First-principles data

formula	space group	system	method	remark	surface energy σ [J/m2]
La2ScTiO6	P21/c	(010) surface, 8.5 Å film	MACE-MPA-0 (machine-learned potential)	-	0.9
dhcp FeH	P63/mmc	(11-20) surface, 3.9 Å film	MACE-MPA-0 (machine-learned potential)	-	2.2
scandium tantalate	Pmn2₁	(100)-oriented surface, film 7.8 angstroms in thickness	HSE	-	0.6
AlB2-type TaB2	P6/mmm	(11-20) surface, 6.2 Å film	GGA-PBEsol	-	2.7
V₄SiSb₂	I4/mcm	(101)-oriented surface, film 8.4 angstroms in thickness	HSE	doubtful: it includes the strain energy of another functional's geometry	1.5
YNiAl₃	Pnma	(001)-oriented surface, film 15.8 angstroms in thickness	PET-OMat-S (machine-learned potential)	-	1.5
Zr₂Ti₂CrN₅	I4/mmm	(110)-oriented surface, film 6.6 angstroms in thickness	r²SCAN	-	1.3
CsRb₄Br₅	Immm	(100)-oriented surface, film 9.8 angstroms in thickness	r²SCAN+D4+SOC	doubtful: it includes the strain energy of another functional's geometry	0.2
tantalum diarsenide	C2/m	(010)-oriented surface, film 5.1 angstroms in thickness	r²SCAN	-	1.8
Ag₄CuAl₃	P2/m	(110)-oriented surface, film 12.3 angstroms in thickness	GGA-PBEsol	-	1.0
SrCuO6I	P312	(11-20) surface, 10.3 Å film	HSE	doubtful: it includes the strain energy of another functional's geometry	0.9
YNiGa	Pnma	(010)-oriented surface, film 6.4 angstroms in thickness	HSE	doubtful: it includes the strain energy of another functional's geometry	1.5
YAg₂Al	Fm-3m	(110)-oriented surface, film 4.8 angstroms in thickness	DFT-LDA	doubtful: it includes the strain energy of another functional's geometry	1.4
CoCu₆Al	R-3m	(11-20)-oriented surface, film 4.0 angstroms in thickness	HISS	doubtful: it includes the strain energy of another functional's geometry	1.5
Pd₃Ag	Pm-3m	(111)-oriented surface, film 6.8 angstroms in thickness	vdW-DF-cx	doubtful: it includes the strain energy of another functional's geometry	1.7
GaAl2P3	C2221	(110) surface, 15.5 Å film	r²SCAN	-	1.7
TaRuRhGa	I-4m2	(100)-oriented surface, film 8.2 angstroms in thickness	HSE	doubtful: it includes the strain energy of another functional's geometry	2.7
Ta4SnC2As	P-6m2	(11-20) surface, 8.1 Å film	HSE	doubtful: it includes the strain energy of another functional's geometry	2.4
MnPdGa₂	P4/mmm	(110)-oriented surface, film 5.9 angstroms in thickness	PET-OMat-S (machine-learned potential)	-	1.1
SrRuSb₂	P4/nmm	(100)-oriented surface, film 6.5 angstroms in thickness	r²SCAN	-	1.0
La₂NiGa₆	Fm-3m	(110)-oriented surface, film 9.4 angstroms in thickness	GGA-PBEsol	-	1.2
HfNiGa	P-62m	(10-10) surface, 17.6 Å film	optB88-vdW	doubtful: it includes the strain energy of another functional's geometry	2.3
IrNiCuAl	F-43m	(110)-oriented surface, film 4.1 angstroms in thickness	HISS	doubtful: it includes the strain energy of another functional's geometry	2.2
GdGa₂	P6/mmm	(10-11)-oriented surface, film 10.8 angstroms in thickness	GGA-PBEsol	-	1.1
Rb₅Cl₄I	C2/m	(100)-oriented surface, film 13.6 angstroms in thickness	HSE	-	0.2
Hf2Rh2In	P4/mbm	(100) surface, 3.8 Å film	N12	doubtful: it includes the strain energy of another functional's geometry	1.9
HfNbSn	I4/mmm	(001)-oriented surface, film 22.7 angstroms in thickness	r²SCAN	-	1.2
Nb₃Au	P4/mmm	(110)-oriented surface, film 4.8 angstroms in thickness	optB88-vdW	doubtful: it includes the strain energy of another functional's geometry	2.1
Li2SnF6	P42/mnm	(001) surface, 13.8 Å film	DFT-LDA	-	0.5
CoNiInSb	P2₁	(100)-oriented surface, film 4.9 angstroms in thickness	WC	doubtful: it includes the strain energy of another functional's geometry	1.0
B₂PAs	I-42d	(110)-oriented surface, film 6.6 angstroms in thickness	HISS	doubtful: it includes the strain energy of another functional's geometry	2.0
MgMn₂F₆	R-3	(0001)-oriented surface, film 5.1 angstroms in thickness	HSE	-	0.1